Calculated properties

| compound | symmetry | functional | average nearest-neighbor distance around Ca (CN = 4) [angstrom] | average nearest-neighbor distance around Sr (CN = 4) [angstrom] |
|---|---|---|---|---|
| Ga4Ca3Sr3As8 | No. 5 | DFT-HSE06 | 3.058 | 3.094 |